The reaction Zn-O + H2 → Zn-H + H-O of one molecule with one Zn-O bond in ZnSnO$_{3}$ (amorphous) (at one 1.99 Å bond picked as typical, with the attacked Zn bonded to 4 O, and the leaving O to 4 Zn at angles of 90°, 109° and 113° to the bond, with the molecule beside it, before it reacts) was studied in r2SCAN+rVV10 (remark: a learned potential made the glass), where its separation between the Zn under attack and the departing O equals 2.02 angstrom, its distance of the molecule's attacking hydrogen atom from the attacked zinc atom equals 2.15 angstrom, its r(attacking H···transferred H) equals 0.76 angstrom and its separation between the departing oxygen and the hydrogen being transferred equals 2.93 angstrom.